First-principles data

CsCl-type AlRu (-1.2% biaxial strain in the (001) plane) was studied in MACE-MPA-0 (machine-learned potential) (remark: without LO-TO splitting), where its top optical phonon equals 303 cm-1.
Within MACE-MPA-0 (machine-learned potential), a sheet of AgBP2S6 (-1.5% biaxial strain in its plane) (remark: without LO-TO splitting) is found to have a top optical phonon of 632 cm-1.
Within GGA-PBEsol, Bi3AlIn2 (P3m1) (remark: without LO-TO splitting) is found to have a top optical phonon of 270 cm-1.
Within rigid-ion Morse (force field), Mg3ZnO4 (C2/m) (+1.5% biaxial strain in the (001) plane, other dimensions held) (remark: without LO-TO splitting) is found to have a top optical phonon of 669 cm-1.